## AgTlF₂ [R3̄m]
DD-RSH-CAM with spin-orbit coupling results
computed bandgap difference (lowest direct − fundamental, DD-RSH-CAM): 0.93 eV

## Ag₂BaSiSe₄ [I4̄2m]
DD-RSH-CAM with spin-orbit coupling results
computed bandgap difference (lowest direct − fundamental, DD-RSH-CAM): 0.50 eV

## GaSb₃O₁₄P₂ [R3̄m]
DD-RSH-CAM with spin-orbit coupling results
computed bandgap difference (lowest direct − fundamental, DD-RSH-CAM): 0.02 eV

## W₃SeF₁₆ [P1̄]
DD-RSH-CAM with spin-orbit coupling results
computed bandgap difference (lowest direct − fundamental, DD-RSH-CAM): 0.02 eV

## TaKO₃ [Pm3̄m]
DD-RSH-CAM with spin-orbit coupling results
computed bandgap difference (lowest direct − fundamental, DD-RSH-CAM): 0.62 eV

## N-Nb₂O₅ [C2/m]
DD-RSH-CAM with spin-orbit coupling results
computed bandgap difference (lowest direct − fundamental, DD-RSH-CAM): 0.49 eV

## ordered MgSe₀.₅S₀.₅ [R3̄m]
DD-RSH-CAM with spin-orbit coupling results
computed bandgap difference (lowest direct − fundamental, DD-RSH-CAM): 0.88 eV

## V₄SnO₁₂ [P1̄]
DD-RSH-CAM with spin-orbit coupling results
computed bandgap difference (lowest direct − fundamental, DD-RSH-CAM): 0.01 eV

## CaBaLiKH₆ [F4̄3m]
DD-RSH-CAM with spin-orbit coupling results
computed bandgap difference (lowest direct − fundamental, DD-RSH-CAM): 0.03 eV

## In₂GeTe₆ [C2/c]
DD-RSH-CAM with spin-orbit coupling results
computed bandgap difference (lowest direct − fundamental, DD-RSH-CAM): 0.06 eV

## AlSiP [R3m]
DD-RSH-CAM results
computed bandgap difference (lowest direct − fundamental, DD-RSH-CAM): 0.81 eV

## Al₄SiO₈ [C2/m]
DD-RSH-CAM results
computed bandgap difference (lowest direct − fundamental, DD-RSH-CAM): 0.05 eV

## ordered Ga₀.₂₅Al₀.₇₅N [Cmcm]
DD-RSH-CAM with spin-orbit coupling results
computed bandgap difference (lowest direct − fundamental, DD-RSH-CAM): 0.02 eV

## LiAlGeTe4 [I-4]
DD-RSH-CAM with spin-orbit coupling results
computed bandgap difference (lowest direct − fundamental, DD-RSH-CAM): 0.92 eV

## ordered Ge₀.₅Si₀.₅Se₂ [P2₁]
DD-RSH-CAM with spin-orbit coupling results
computed bandgap difference (lowest direct − fundamental, DD-RSH-CAM): 0.26 eV

## BeZnS₂ [Pmc2₁]
DD-RSH-CAM with spin-orbit coupling results
computed bandgap difference (lowest direct − fundamental, DD-RSH-CAM): 0.10 eV

## ThMo6Se3S5 [R3]
DD-RSH-CAM with spin-orbit coupling results
computed bandgap difference (lowest direct − fundamental, DD-RSH-CAM): 0.22 eV

## elpasolite LuLiCs₂Cl₆
DD-RSH-CAM with spin-orbit coupling results
computed bandgap difference (lowest direct − fundamental, DD-RSH-CAM): 0.00 eV

## AuNdS₂ [R3̄m]
DD-RSH-CAM results
remark: 4f levels left out
computed bandgap difference (lowest direct − fundamental, DD-RSH-CAM): 0.65 eV

## AcI₃ [P6₃/mmc]
DD-RSH-CAM with spin-orbit coupling results
computed bandgap difference (lowest direct − fundamental, DD-RSH-CAM): 0.00 eV

## SrSeO₄ [P2₁/c]
DD-RSH-CAM with spin-orbit coupling results
computed bandgap difference (lowest direct − fundamental, DD-RSH-CAM): 0.03 eV

## β-AgI
DD-RSH-CAM with spin-orbit coupling results
computed bandgap difference (lowest direct − fundamental, DD-RSH-CAM): 0.00 eV

## MgHfN2 [I41/amd]
DD-RSH-CAM with spin-orbit coupling results
computed bandgap difference (lowest direct − fundamental, DD-RSH-CAM): 0.00 eV

## As2O5 [C2/c]
DD-RSH-CAM with spin-orbit coupling results
computed bandgap difference (lowest direct − fundamental, DD-RSH-CAM): 0.19 eV